Computed values

LAK on r2SCAN geometries predicts that an O atom (neighbours Ga at 1.83 Å (which has 4 O), Zn at 1.93 Å (4 O), Zn at 1.95 Å (4 O); H at 2.14 Å; 2.14 Å from the defect) at interstitial H (charge 0; as H on metal; nearest metals Zn at 1.8 Å, In at 2.4 Å, Zn at 2.5 Å, In at 2.9 Å and Ga at 3.2 Å) in amorphous InGaZnO₄ with a low mass density of 5.53 g cm⁻³ (remark: a learned potential made the glass; this form is never the stable one in HSE06) has an atomic s spin population ρs in the PAW sphere of 0.010 electrons and a p spin population ρp inside the atom's PAW sphere of 0.182 electrons.

HSE06+rVV10 on r2SCAN+rVV10 geometries predicts that one W atom on free-standing monolayer 1H-WS2 with a vacancy of one W and three of its S neighbours (cut from the upper face) (remark: not checked against measurements; the top is a crossing of two electronic states; assumes that the spin changes freely; leaving the opening costs more) has a permeation barrier through the sheet from the upper side, relative to the adsorption site where the atom lands of 0.01 eV and a ΔE‡ for upward passage through the sheet, relative to the landing site on the lower face of 1.02 eV.

HSE06 on r2SCAN geometries predicts that a Ga atom (bonded to 4 O; 2.93 Å from the defect) at an O vacancy holding two H (charge +2; as one H on metal and a hydroxyl; the missing O was bonded to 3 In and 1 Ga; nearest metals In at 2.1 Å, Ga at 2.1 Å, In at 2.4 Å, In at 2.6 Å and In at 3.3 Å) in amorphous indium gallium oxide with an atomic In:Ga ratio of 2:1 (remark: such values missed their lab check; a learned potential made the glass) has a ⁷¹Ga quadrupole coupling constant (C_Q) of 17.8 MHz.

r2SCAN on HSE06 geometries predicts that the H–F complex (Hᵢ–Fᵢ) in monoclinic zirconium(IV) oxide (charge +1, spin 1/2, about C1 symmetry, nucleus: O with 1 F at 2.14 Å, 3 Zr at 2.19 to 2.23 Å and 1 O at 2.25 Å, with the most spin) has a ¹⁷O CQ of -10.7 MHz and a net unpaired spin inside the atomic Voronoi polyhedron of 0.682 electrons.

transition-state theory with Eckart tunneling on r2SCAN-D4//ωB97X-D3(BJ) gives the gas-phase silylation Ir(C2H4)2Cp + SiH4 → Ir(C2H4)2(SiH3) + CpH (remark: not checked against measurements) a log₁₀ of the rate coefficient in cm³ molecule⁻¹ s⁻¹ at 100 °C in the high-pressure limit of -27.2, a log₁₀ of the rate coefficient in cm³ molecule⁻¹ s⁻¹ at 200 °C in the high-pressure limit of -24.3, a log₁₀ of the rate coefficient in cm³ molecule⁻¹ s⁻¹ at 300 °C in the high-pressure limit of -22.4 and a log₁₀ of the rate coefficient in cm³ molecule⁻¹ s⁻¹ at 400 °C in the high-pressure limit of -21.0.

RPBE ΔSCF on r2SCAN+rVV10 geometries predicts that an N atom (bonded to 2 H and C, and to Si of the surface) of intact adsorbed MeNH2 on adsorbate-free (111) surface of CoSi₂ with Si/Co/Si as its top three atomic layers (θ = 0.91 nm⁻²) (remark: not checked against measurements) has a core-level N 1s binding-energy shift (relative to N bonded to 2 H and C in gaseous MeNH2, after adding the adsorbate-free surface's work function) of 0.91 eV.

transition-state theory on r2SCAN+rVV10 predicts that (2,4-dimethylpentadienyl)(ethylcyclopentadienyl)ruthenium adsorbed on a full inhibitor layer of butylphosphonic acid (bound by BuPO3H2 → PC4H10O3* + ½ H2; 5.6 per nm²) on clean (100) surface of TiN (lateral cell area 1.78 nm², under 10 Pa of gas) (remark: not checked against measurements; its electronic state is in doubt; with estimated vibrations) has a log10 θeq of the intact molecule at 250 °C, neglecting reactions of -11.3.

DFT (PBEsol) gives the Al adatom on Al/Lu-terminated L12 Al3Lu(100) (ideal cut, lowest-energy termination) (remark: the same calculation in r2SCAN missed its lab check on pure metals' adatoms) an Em of 0.07 eV and an Arrhenius activation energy for diffusion (formation + migration), stoichiometric material at 300 °C of 1.26 eV.

ωB97M-V/C-PCM//B3LYP-D4 predicts that the aqueous cleavage of the Si-O bond of SiF3-OPO(OH)2 (a cluster model of phosphosilicate glass) by water (helped by H3PO4) (3 further explicit waters, etchant at 1 mol/L, associative path) (remark: this method missed its lab check) has a Gibbs free energy of association of the separated reactants into the reactant complex at 25 °C of 7.9 kJ/mol, a G(TS1) − G(separated reactants) for Si–O formation at 25 °C of 13.1 kJ/mol, a ΔG(INT1, adduct) at 25 °C relative to separated reactants of -3.9 kJ/mol, a relative Gibbs energy of TS2 (hydrogen transfer, 25 °C, separated reactants as zero) of 17.5 kJ/mol, a ΔG(IM2) relative to isolated reactants (adduct, T = 25 °C) of -21.2 kJ/mol and a ΔG(separated reactants → Si-O cleavage TS3) at 25 °C of 6.9 kJ/mol.

r2SCAN meta-GGA gives Si at a substitutional site (Si_Mo) in molybdenum in No. 229 a Si Bader charge of -0.55 e, a local magnetic moment on Si of 0.0 Bohr magnetons, an Ω_rel of -3.7 Å3 and a closest Si-Mo contact of 2.73 Å.

DFT (PBEsol) predicts that Y-substituted wurtzite AlN (33.3% cation-site substitution) ((0001) thin film under -2% biaxial strain, one quasirandom Al₃₂Y₁₆N₄₈ supercell) (remark: the same calculation in r2SCAN+rVV10 missed its lab check) has a high-frequency dielectric constant perpendicular to the c axis of 5.69 and a high-frequency dielectric constant parallel to the c axis of 5.78.

DFT (PBEsol) gives tetragonal (P42/nmc) ZrO2 with Fe on 12.5% of the cation sites and compensating vacancies on 3.12% of the O sites (stress-free, one quasi-random Zr28Fe4O62 cell) (remark: the same calculation in r2SCAN+rVV10 missed its lab check; the tetragonal cell is distorted, and is tetragonal only on average) an average low-frequency dielectric constant at constant strain of 31.3, a lowest principal static dielectric constant at constant strain of 26.5, a second-largest principal static permittivity at constant strain of 31.4 and a highest principal static k value at fixed strain of 36.1.